Calculated properties

Sc3MgO (#8); r2SCAN; Sc 3d PDOS at E_F (states/eV/Sc atom) 0.83; O 2p PDOS at E_F (states/eV/O atom) 0.041
BiSc6Se3S2 (#12); r2SCAN; Bi 6s PDOS at E_F (states/eV/Bi atom) 0.004; Bi 6p PDOS at E_F (states/eV/Bi atom) 0.099; Sc 3d PDOS at E_F (states/eV/Sc atom) 0.81; Se 4p PDOS at E_F (states/eV/Se atom) 0.054; S 3p PDOS at E_F (states/eV/S atom) 0.034
Sc2Rh5CuB2 (#127); r2SCAN; Sc 3d PDOS at E_F (states/eV/Sc atom) 0.36; Rh 4d PDOS at E_F (states/eV/Rh atom) 0.56; Cu 3d PDOS at E_F (states/eV/Cu atom) 0.29; B 2p PDOS at E_F (states/eV/B atom) 0.23
La2Ga2Te (#166); r²SCAN+rVV10; La 5d PDOS at E_F (states/eV/La atom) 0.43; La 4f PDOS at E_F (states/eV/La atom) 0.045; Ga 4s PDOS at E_F (states/eV/Ga atom) 0.006; Ga 4p PDOS at E_F (states/eV/Ga atom) 0.11; Te 5s PDOS at E_F (states/eV/Te atom) 0.001; Te 5p PDOS at E_F (states/eV/Te atom) 0.060
LiSc3I8 (#166); r²SCAN+rVV10; Sc 3d PDOS at E_F (states/eV/Sc atom) 0.91; I 5p PDOS at E_F (states/eV/I atom) 0.035
LaNi3Pd2 (#191); r2SCAN; La 5d PDOS at E_F (states/eV/La atom) 0.25; La 4f PDOS at E_F (states/eV/La atom) 0.040; Ni 3d PDOS at E_F (states/eV/Ni atom) 0.97; Pd 4d PDOS at E_F (states/eV/Pd atom) 0.22
LiBa2AlSi2 (Ibam); r2SCAN; Ba 5d PDOS at E_F (states/eV/Ba atom) 0.081; Al 3p PDOS at E_F (states/eV/Al atom) 0.008; Si 3p PDOS at E_F (states/eV/Si atom) 0.13
Ca2LaSi4 (Immm); r2SCAN; Ca 3d PDOS at E_F (states/eV/Ca atom) 0.40; La 5d PDOS at E_F (states/eV/La atom) 0.57; La 4f PDOS at E_F (states/eV/La atom) 0.14; Si 3p PDOS at E_F (states/eV/Si atom) 0.23
Ca3Bi2O (#63); r²SCAN+rVV10; Ca 3d PDOS at E_F (states/eV/Ca atom) 0.046; Bi 6s PDOS at E_F (states/eV/Bi atom) 0.015; Bi 6p PDOS at E_F (states/eV/Bi atom) 0.28; O 2p PDOS at E_F (states/eV/O atom) 0.003
ordered W0.5Mo0.5Cr2 (#216); r2SCAN; W 5d PDOS at E_F (states/eV/W atom) 1.43; Mo 4d PDOS at E_F (states/eV/Mo atom) 1.61; Cr 3d PDOS at E_F (states/eV/Cr atom) 1.15
Ti2CuSi4 (Cmcm); r2SCAN; Ti 3d PDOS at E_F (states/eV/Ti atom) 0.67; Cu 3d PDOS at E_F (states/eV/Cu atom) 0.11; Si 3p PDOS at E_F (states/eV/Si atom) 0.13
Ti5Ge3 (#140); r2SCAN; Ti 3d PDOS at E_F (states/eV/Ti atom) 0.99; Ge 4s PDOS at E_F (states/eV/Ge atom) 0.008; Ge 4p PDOS at E_F (states/eV/Ge atom) 0.12